| Formula | System | Functional | Remark | Result |
|---|---|---|---|---|
| I loss from adsorbed SiH2I2 to give SiH2I* and I* on Ni/Si-terminated NiSi(111) with 7.8 atoms/nm² of predeposited Ni | in-plane cell area 1.16 nm² | rev-vdW-DF2 | this method missed its lab check on clean surfaces' barriers; the surface itself rearranges; an adsorbate has partly split; an adsorbed state may be short-lived; it may split as it lands; the path may rise further; only an estimate, as no saddle converged; further bonds break past the saddle | activation barrier from the adsorbed reactant 0.02 eV |
| reaction Al(CH3CH(CH2)CH3)(hfac)* → Al(hfac)* + CH3CH(CH2)CH3* on Al/Cu-terminated η2-CuAl(001) (axes b < c < a) | hfac: hexafluoroacetylacetonate | optB88-vdW//rev-vdW-DF2 | the same calculation in rev-vdW-DF2 missed its lab check | activation barrier from the adsorbed reactant 1.91 eV |
| CuI(ads) → Cu(ads) + I(ads) on Al-terminated θ-CuAl2(001) with 3.4 co-adsorbed CH3CH(CH2)CH3 per nm² present beforehand | in-plane cell area 1.46 nm² | rev-vdW-DF2 | this method missed its lab check on clean surfaces' barriers; the surface itself rearranges; DFT didn't follow the whole path | activation barrier from the adsorbed reactant 0.24 eV; reverse activation barrier from the separately adsorbed products 0.61 eV; energy of the transition state relative to the gas-phase reactant -3.01 eV; energy of the transition state less that on the clean surface, both relative to the gas -0.14 eV |
| surface dissociation step Hf(NH3)Br4* + * → Hf(NH2)Br4* + H* on Hf/N-terminated HfN(100) | - | rev-vdW-DF2 | this method missed its lab check; a much lower path may exist | activation barrier from the adsorbed reactant 1.68 eV |
| reaction MoH2Cp2* → MoH2(Cp)* + (Cp)* on Si-terminated tetragonal MoSi2(112) precovered with 6.1 Cl per nm² | in-plane cell area 1.65 nm² | r2SCAN+rVV10//rev-vdW-DF2 | the same calculation in rev-vdW-DF2 missed its lab check on clean surfaces' barriers; the surface itself rearranges; includes a transfer of charge that depends on the cell, and is probably overstated; the layer rearranges into a higher form than its reference, and a lower one may exist; the search may have missed a lower arrangement of the layer; may include a further rebuilding of the surface; DFT didn't follow the whole path | activation barrier from the adsorbed reactant 2.78 eV |
| reaction Rh(hfac)(CO)2* → Rh(CF3C(O)CC(CF3)O)(CO)2* + H* on Rh(111) precovered with 5.7 CO per nm² | 1.57 nm² cell, hfac: hexafluoroacetylacetonate | r2SCAN+rVV10//rev-vdW-DF2 | the same calculation in rev-vdW-DF2 missed its lab check on clean surfaces' barriers; the barrier may be too high, as the path starts above the reactants' lowest state; the slab's lower magnetic state isn't used | activation barrier from the adsorbed reactant 1.49 eV; energy of the transition state relative to the gas-phase reactant -2.02 eV; energy of the transition state less that on the clean surface, both relative to the gas 0.75 eV |
| reaction Ni(EtCp)2* → Ni(EtCp)* + (EtCp)* on Al/Ni-terminated NiAl(110) precovered with 11.0 H per nm² | in-plane cell area 1.64 nm² | r2SCAN+rVV10//rev-vdW-DF2 | the same calculation in rev-vdW-DF2 missed its lab check on clean surfaces' barriers | activation barrier from the adsorbed reactant 0.88 eV |
| reaction Ni(CH2CHCH2)(Cp)* → Ni(CH2CHCH)(Cp)* + H* on Ni-terminated δ-Ni2Si(100) (axes b < a < c) precovered with 13.4 Si per nm² | in-plane cell area 1.05 nm² | RPBE//rev-vdW-DF2 | the surface itself rearranges | activation barrier from the adsorbed reactant 1.60 eV; energy of the transition state relative to the gas-phase reactant 0.62 eV |
| MoOBr* → MoBr* + O* on Si-terminated Mo3Si(110) with 17.7 Si/nm² preadsorbed | in-plane cell area 1.35 nm² | rev-vdW-DF2 | this method missed its lab check on clean surfaces' barriers; the surface itself rearranges; the saddle has no imaginary mode on a rigid slab; the search may have missed a lower arrangement of the layer | activation barrier from the adsorbed reactant 0.51 eV |
| the reaction Mo(acac)3* → Mo(acac)2* + acac* on Mo(110) precovered with 9.1 O per nm² | 1.75 nm² cell, acac: acetylacetonate | r2SCAN+rVV10//rev-vdW-DF2 | the same calculation in rev-vdW-DF2 missed its lab check on clean surfaces' barriers; a lower path may have been missed | activation barrier from the adsorbed reactant 0.22 eV; energy of the transition state relative to the gas-phase reactant -4.51 eV |
| the reaction Ti(N(CH3)2)2Cl2* → Ti(N(CH3)2)2Cl* + Cl* on Si-terminated C54-TiSi2(111) precovered with 5.1 I per nm² | 1.36 nm² cell | rev-vdW-DF2 | this method missed its lab check on clean surfaces' barriers; the barrier may be too high, as the path starts above the reactants' lowest state; the layer rearranges into a higher form than its reference, and a lower one may exist | activation barrier from the adsorbed reactant 0.39 eV |
| reaction ZrCpCl2* → ZrCl2* + (Cp)* on Al-terminated D023-ZrAl3(110) | - | r2SCAN+rVV10//rev-vdW-DF2 | the same calculation in rev-vdW-DF2 missed its lab check; only an estimate, as no saddle converged | activation barrier from the adsorbed reactant 1.83 eV |
| adsorbed Ru(acac)2(CO)2 → adsorbed Ru(acac)(CO)2 + adsorbed acac on Ru(0001) pre-covered by C2H5 at 4.4 nm⁻² | 1.59 nm² cell, acac: acetylacetonate | RPBE//rev-vdW-DF2 | the layer rearranges into a higher form than its reference, and a lower one may exist; the search may have missed a lower arrangement of the layer; a lower path may have been missed; the reactant is unbound in this method, so this means little | activation barrier from the adsorbed reactant 1.44 eV |
| reaction Ir(C2H4)2(acac)* → Ir(CH3C(O)CC(CH3)O)(C2H4)2* + H* on Ir(111) precovered with 7.4 O per nm² | 1.61 nm² cell, acac: acetylacetonate | r2SCAN+rVV10//rev-vdW-DF2 | the same calculation in rev-vdW-DF2 missed its lab check on clean surfaces' barriers | activation barrier from the adsorbed reactant 1.48 eV; energy of the transition state relative to the gas-phase reactant -0.81 eV |
| reaction Ru(Me-amd)2(CO)2* → Ru(CH3NC(CH3)NCH2)(Me-amd)(CO)2* + H* on Al/Ru-terminated RuAl(110) | Me-amd: N,N'-dimethylacetamidinate | RPBE//rev-vdW-DF2 | - | activation barrier from the adsorbed reactant 0.38 eV; energy of the transition state relative to the gas-phase reactant -0.27 eV |
| the reaction AlCl3* → AlCl2* + Cl* on Al-terminated Al3Ti(110) precovered with 17.1 Al per nm² | 1.4 nm² cell | optB88-vdW//rev-vdW-DF2 | the same calculation in rev-vdW-DF2 missed its lab check on clean surfaces' barriers; the surface itself rearranges | activation barrier from the adsorbed reactant 0.22 eV |
| elementary step WF6* → WF5* + F* on tetragonal WSi2(112) (Si termination) with N(CH3)2 pre-adsorbed at 3.2 per nm² | in-plane cell area 1.24 nm² | r2SCAN+rVV10//rev-vdW-DF2 | the same calculation in rev-vdW-DF2 missed its lab check on clean surfaces' barriers | activation barrier from the adsorbed reactant 0.38 eV |
| SiH2Cl2* scission to SiHCl2* + H* on Si-terminated IrSi (011) (axis convention b < a < c) precovered by 8.9 Cl nm⁻² | in-plane cell area 1.57 nm² | r2SCAN+rVV10//rev-vdW-DF2 | the same calculation in rev-vdW-DF2 missed its lab check on clean surfaces' barriers | activation barrier from the adsorbed reactant 0.78 eV; energy of the transition state relative to the gas-phase reactant 0.40 eV; energy of the transition state less that on the clean surface, both relative to the gas 0.91 eV |
| the reaction cyclo[CH(CH3)CH2N(CH3)2SiHO]* → SiHN(CH2CH(CH3)(O))(CH3)2* on Ni(111) | - | optB88-vdW//rev-vdW-DF2 | the same calculation in rev-vdW-DF2 missed its lab check | activation barrier from the adsorbed reactant 1.23 eV |
| the reaction Ta(CH3O)5(NH2)* → Ta(CH3O)5(NH)* + H* on N-terminated ε-TaN(10-11) | - | r2SCAN+rVV10//rev-vdW-DF2 | the same calculation in rev-vdW-DF2 missed its lab check | activation barrier from the adsorbed reactant 1.29 eV |
| dissociation of adsorbed RhCl(CO)2 into adsorbed Rh(CO)2 and adsorbed Cl on Si-terminated MnP-type RhSi(011) (axes b < a < c) precovered with 12.6 Si atoms/nm² | in-plane cell area 1.58 nm² | RPBE//rev-vdW-DF2 | the surface itself rearranges; an adsorbed state may be short-lived; it may split as it lands; the saddle has no imaginary mode on a rigid slab; the search may have missed a lower arrangement of the layer; the saddle is mainly another motion than the bond's breaking | activation barrier from the adsorbed reactant 0.13 eV |
| reaction Sc(Me-amd)Cp2* → Sc(Me-amd)(Cp)* + (Cp)* on Al/Sc-terminated Al3Sc(111) precovered with 3.4 C2H5 per nm² | 2.03 nm² cell, Me-amd: N,N'-dimethylacetamidinate | r2SCAN+rVV10//rev-vdW-DF2 | the same calculation in rev-vdW-DF2 missed its lab check on clean surfaces' barriers | activation barrier from the adsorbed reactant 1.14 eV |
| CH3N(CH2)CH2CH2N(ads) → CH2N(CH2)CH2CH2N(ads) + H(ads) on Al-terminated Ni2Al3(10-11) | - | rev-vdW-DF2 | this method missed its lab check | activation barrier from the adsorbed reactant 1.66 eV |
| HF* dissociation to F* and H* on the Co/Si-terminated CoSi2(110) surface | - | optB88-vdW//rev-vdW-DF2 | the same calculation in rev-vdW-DF2 missed its lab check | activation barrier from the adsorbed reactant 0.39 eV; energy of the transition state relative to the gas-phase reactant 0.16 eV |
| surface reaction cyclo[C(CH3)(SiCl)CHCHCHCH](ads) → MeCp(ads) + SiCl(ads) on PtSi(011) with Si termination (b < a < c setting) | - | RPBE//rev-vdW-DF2 | the surface itself rearranges | activation barrier from the adsorbed reactant 0.50 eV |
| the reaction Co(tmeda)Cl2* → Co(tmeda)Cl* + Cl* on Co/Si-terminated CoSi(100) precovered with 5.1 CH3 per nm² | 1.56 nm² cell, tmeda: tetramethylethylenediamine | optB88-vdW//rev-vdW-DF2 | the same calculation in rev-vdW-DF2 missed its lab check on clean surfaces' barriers; the barrier may be too high, as the path starts above the reactants' lowest state | activation barrier from the adsorbed reactant 0.81 eV; energy of the transition state relative to the gas-phase reactant -1.37 eV |
| dissociation of adsorbed CHCHCHCHCCH into adsorbed CHCCHCHCCH and H on W(110) | - | optB88-vdW//rev-vdW-DF2 | the same calculation in rev-vdW-DF2 missed its lab check | activation barrier from the adsorbed reactant 0.50 eV |